PBEsol gives Cs2ZnSnTe4 (I-42m) a harmonic average of the effective mass of holes over crystal directions of 0.461 mₑ, a G_VRH of 8.93 GPa, a modulus of elasticity (Hill average) of 22.91 GPa, a stiffness matrix element C11 of 29.57 GPa and a stiffness matrix element C12 of 10.93 GPa. MS-PBEl gives tetragonal Au2BaCdGa (I-4m2) a mean density of states in a window of roughly ±0.2 eV centred on EF of 0.510 states/eV per atom. HSE06 gives tetragonal Ag2ScZn (P4mm) (on the lattice of ScAuAg2) a calculated VBM–CBM gap of 0.00 eV. PBEsol gives YRhPdIn (F-43m) (remark: without LO-TO splitting) a highest optical phonon frequency at Γ of 182 1/cm.